| Formula | Theory | Remark | E_f [reference phases: Rh(s), CH4(g), H2(g)] [eV] |
|---|---|---|---|
| Rh(cyclo[CH2CH2CHCHCH2CHCHCH])Cp adsorbed on Rh(211) | optB88-vdW//rev-vdW-DF2 | the same calculation in rev-vdW-DF2 missed its lab check; some starts fell apart, so it may be short-lived | 10.18 |